{"compound": "B1-MgO/B1-ZnO (110) superlattice", "system": "2 and 2 cation planes in turn, stress-free, space group Pmmn, pseudocubic axes a ≤ b", "method": "PBEsol on r2SCAN+rVV10 geometries", "remark": "not checked against measurements", "a-axis Born effective charge averaged over the Mg atoms [e]": 2.12, "mean Born effective charge Z*_bb of Mg [e]": 2.12, "average dynamical effective charge of magnesium in the c direction [e]": 1.98, "a-axis Born effective charge averaged over the Zn atoms [e]": 2.20, "mean Born effective charge Z*_bb of Zn [e]": 2.20, "average dynamical effective charge of zinc in the c direction [e]": 2.37}